DFT results

formula & case & theory & remark & result \\
\hline
amorphous In-Ga-Zn oxide (In:Ga:Zn = 4:1:1) & Ga atom (bonded to 4 O; 3.73 Å from the defect) at an O vacancy holding one H (charge +1; as H on metal; the missing O was bonded to 2 In and 1 Ga; nearest metals Ga at 1.7 Å, In at 2.4 Å, In at 2.6 Å, In at 3.3 Å and In at 3.6 Å) & LAK on r2SCAN geometries & such values missed their lab check; a learned potential made the glass & ⁷¹Ga QCC (C_Q) 10.9 MHz \\
H loss from adsorbed CH3CH(CH3)OH to give CH3C(CH3)OH* and H* on Ru(0001) after preadsorption of 1.9 C5H5 per nm² & surface cell area 1.59 nm² & rev-vdW-DF2 & this method missed its lab check on clean surfaces' barriers & forward barrier Ea,fwd, referenced to the adsorbed reactant 0.96 eV \\